DFT results

| Compound | Space group | Case | Functional | Result |
|---|---|---|---|---|
| trigonal WNb3Se7Te | P3m1, No. 156 | +1.5% biaxial strain in the (0001) plane | GFN1-xTB (tight binding) | calculated energy gap 0.00 eV |
| orthorhombic SnPbSTe | Pmn21, No. 31 | - | SCAN | conduction-band effective mass 0.22 m0 |